When BaCuScS3 (space group Cmcm) is calculated with r²SCAN, the reaction energy for loss of sulfur as a solid is 1.66 eV atom⁻¹ and the mass of sulfur liberated in step 1 relative to initial sample mass is 4.7 %.
When orthorhombic HfCuCsS3 (space group Cmcm, orthorhombic) is calculated with r²SCAN, the reaction energy for loss of sulfur as a solid is 1.64 eV atom⁻¹ and the mass of sulfur liberated in step 1 relative to initial sample mass is 3.9 %.